formula & space group & method & remark & site magnetic moment (max.) [μ_B] & net magnetization [T] & absolute value of the spin polarization at EF [%] & energy of the lowest non-ferromagnetic order relative to the ferromagnetic state [meV per magnetic atom] \\
\hline
Co₃B₂ & Pnnm & PBEsol & the magnetic order is undecided & 0.85 & 0.49 & 36 & 2 \\